DFT-PBEsol predicts that trigonal Au4In3Sb3 (P3m1) has a cell length a of 4.556 Å, a c-axis length of 13.15 Å, a crystal density of 10.52 g cm⁻³, an average nearest-neighbor distance of 2.814 Å and a separation of the closest pair of atoms of 2.765 Å.

AK13 gives a barium-on-yttrium substitution (Ba_{Y}) (site 1 of 2) in hexagonal GaO3Y (P6_3cm) (1 in 6) a calculated widest DOS gap near the Fermi level EF of 3.673 eV and a calculated E_LUMO − E_HOMO of 0.000 eV.

BEEF-vdW gives a (10-11) film of V7Co6 (about 8 Å thick, with Rh for the outermost Co) (remark: doubtful: the cells may differ in a second way, such as a distortion that only some of them made, so their differences needn't come from the stated change) a work function of 4.39 eV.

DFT-r2SCAN gives a neutral aluminum self-interstitial (Al_{i}) in triclinic Al3As5In3P (P1) (36-atom cell) a displacement d_max of the most displaced host atom of 0.217 Å.

AM05 gives Mn substituting for Ir in TiIrCoAl (F-43m) (1 in 8) (remark: doubtful: it includes the strain energy of another functional's geometry) a substitution energy E_sub of 1.01 eV.

DFT-r2SCAN gives Sn substituting for Cr (site 1 of 2) in MnCr2TiSe6 (R3) (1 in 6) (remark: doubtful: the moment doesn't fit the electron count, so bands are partly filled on this k-mesh) a calculated E_LUMO − E_HOMO of 0.000 eV.

DFT-r2SCAN predicts that the neutral nitrogen vacancy (V_{N}) (site 3 of 8) in monoclinic Al2GaInN4 (Pm) (32-atom cell, from the pure elements) has a formation enthalpy of 4.85 eV.

DFT-PBEsol predicts that a thin (110)-oriented layer of AsCoV (about 8 Å thick (on the ordered crystal's own axes)) has a largest local magnetic moment (spin contribution) of 0.000 μB.

DFT-r2SCAN gives an indium-on-tin substitution (In_{Sn}) in rhombohedral O6SnSr4 (R-3c) (1 in 4) a cell length a of 9.898 Å, a c-axis length of 12.06 Å, a ⟨dNN⟩ (dopant site, 6-fold coordination) of 2.176 Å and a relative change in mean atomic volume of 0.245 %.

DFT-r2SCAN predicts that orthorhombic Bi3Sr2 (Immm) has a bulk modulus of 38 GPa.

DFT (LDA) predicts that a (100)-oriented Gd2S3-type scandium oxide surface (11.2 Å film) has an EA of 4.22 eV.

HSE06@PBE predicts that the (100) surface of matlockite-type BaFI (P4/nmm) (11.5 Å film) has a calculated E_gap of 4.51 eV.

DFT-HSE06 gives the neutral selenium vacancy (V_{Se}) in tetragonal Sc5Se4 (I4/m) (27-atom cell) a DOS within ~0.4 eV of EF of 0.688 states/eV per atom.

r2SCAN+D3(BJ) predicts that the neutral palladium vacancy (V_{Pd}) (8-fold site) in tetragonal AgCu2Pd3 (P4/mmm) (24-atom cell) (remark: doubtful) has a DOS within ~0.4 eV of EF of 0.817 states/eV per atom.

MACE-MPA-0 (machine-learned potential) gives titanium at a substitutional site (Ti_{Pd}) in cubic palladium (Fm-3m) (1 in 27) a substitution energy E_sub of -3.06 eV.

OFR2 gives a neutral Ag vacancy (site 4 of 4) in Ag7Cu2 (C2/m) (27-atom cell, Cu-rich) (remark: doubtful: it includes the strain energy of another functional's geometry) a formation enthalpy of 1.15 eV.

DFT-r2SCAN gives a tungsten-on-molybdenum substitution (W_{Mo}) (site 2 of 4) in a sheet of Mo4S8Se2Ti (1 in 8) a calculated widest DOS gap near the Fermi level EF of 1.092 eV and a calculated E_LUMO − E_HOMO of 0.190 eV.

DFT (LDA) gives a magnesium-on-germanium substitution (Mg_{Ge}) in chalcopyrite cadmium germanium arsenide (25% Mg) a calculated E_LUMO − E_HOMO of 0.000 eV.

r2SCAN+rVV10 predicts that Ni substituting for Ga in wurtzite GaN (P63mc) (1 in 18) has a net magnetic moment of the simulation cell (spin only) of 3 μB and a largest local magnetic moment (spin contribution) of 1.764 μB.

DFT-HSE06 gives a (11-20)-oriented trigonal BiCl6CoTl surface (P312) (10.0 Å film) a magnetization M of 0.33 Bohr magnetons per atom.

MACE-MPA-0 (machine-learned potential) predicts that monoclinic AgSrTe3V (P2_1/m) has a formation energy per atom of -0.71 eV/atom.

DFT-PBEsol predicts that a thin (001)-oriented layer of KNaSe2Zn (about 8 Å thick (on the ordered crystal's own axes), with Te for the outermost Se) has an average nearest-neighbor distance of 2.696 Å, a vertical distance between the top and bottom atoms of 7.028 Å and a distance from a substituent to the closest unsubstituted atom of the slab of 2.482 Å.

r2SCAN+SOC predicts that a neutral indium antisite on the gold site (In_{Au}) in cubic Au3In4 (I-43d) (28-atom cell, Au-rich) has a formation enthalpy of 1.19 eV.

optB88-vdW predicts that monoclinic MoTe6V2 (C2/m) has a DOS within ~0.2 eV of EF of 0.416 states/eV per atom.